DFT results

rhombohedral Rh3Li2 [R-3m, rhombohedral] | DFT-r2SCAN | density: 7.529 g/cm^3 | average nearest-neighbor distance: 2.624 Å | cell parameter a: 2.697 Å | c: 33.89 Å | average of the 12 shortest interatomic distances from the Li site: 2.788 Å
rhombohedral V3Cr3Ge2 [R32, rhombohedral] | DFT-PBEsol | density: 7.711 g/cm^3 | average nearest-neighbor distance: 2.370 Å | cell parameter a: 6.512 Å | c: 7.987 Å | average of the 14 shortest interatomic distances from the V site: 2.678 Å
Ba2TiO4 [I4/mmm] | DFT-HSE06 | density: 6.050 g/cm^3 | average nearest-neighbor distance: 2.202 Å | cell parameter a: 3.993 Å | c: 13.31 Å | avg. 1NN shell distance (Ba site): 2.771 Å; vs measured: Ba2TiO4 (P21/c): density 5.3 g/cm³ (pycnometric)
GeSc2S2Te2 [Imm2] | DFT-r2SCAN | density: 4.539 g/cm^3 | average nearest-neighbor distance: 2.579 Å | cell parameter a: 5.491 Å | unit cell dimension b: 5.746 Å | c: 11.17 Å | average of the 6 shortest interatomic distances from the Sc site: 2.783 Å
tetragonal Fe5Co2Ni [P42/mmc, tetragonal] | DFT-PBEsol | density: 8.578 g/cm^3 | average nearest-neighbor distance: 2.424 Å | cell parameter a: 5.591 Å | c: 5.646 Å
rhombohedral La3Pt7Pd2 [R-3m, rhombohedral] | DFT-r2SCAN | density: 14.31 g/cm^3 | average nearest-neighbor distance: 2.816 Å | cell parameter a: 5.448 Å | avg. 1NN shell distance (Pt site): 2.737 Å
Hf4Zn2Ga5 [P2/m] | DFT-r2SCAN | density: 10.42 g/cm^3 | average nearest-neighbor distance: 2.670 Å | cell parameter a: 6.932 Å | unit cell dimension b: 3.040 Å | c: 9.051 Å | cell angle beta (conventional cell): 94.65 degrees
monoclinic Pd2PtC2 [C2, monoclinic] | DFT-r2SCAN | density: 11.45 g/cm^3 | average nearest-neighbor distance: 2.040 Å | cell parameter a: 9.917 Å | unit cell dimension b: 5.651 Å | c: 5.187 Å | cell angle beta (conventional cell): 120.4 degrees
triclinic C52H46S4 [P-1, triclinic] | HSE06+D3 | density: 1.227 g/cm^3 | average nearest-neighbor distance: 1.151 Å | cell parameter a: 8.957 Å | unit cell dimension b: 9.853 Å | c: 12.42 Å | avg. 1NN shell distance (S site): 1.647 Å
rhombohedral AgSb2S4 [R-3m, rhombohedral] | r²SCAN+D3(BJ) | density: 5.189 g/cm^3 | average nearest-neighbor distance: 2.658 Å | cell parameter a: 3.830 Å | c: 36.25 Å | avg. 1NN shell distance (S site): 2.698 Å
Co4Ru3Al [Cm] | DFT-PBEsol | density: 9.935 g/cm^3 | average nearest-neighbor distance: 2.441 Å | cell parameter a: 8.812 Å | unit cell dimension b: 2.667 Å | c: 8.484 Å | cell angle beta (conventional cell): 108.4 degrees
tetragonal PdCoFe4 [P4/mmm, tetragonal] | DFT-PBEsol | density: 9.090 g/cm^3 | average nearest-neighbor distance: 2.460 Å | cell parameter a: 2.783 Å | c: 9.172 Å | average of the 12 shortest interatomic distances from the Fe site: 2.581 Å